Calculated properties

Pt2SeS (P-4m2, tetragonal) was studied in DFT-r2SCAN, where its magnetic moment equals 0.00 μB/atom.
Within DFT-r2SCAN, LiBa4Sb3O12 (Im-3m) is found to have a magnetic moment of 0.00 μB/atom.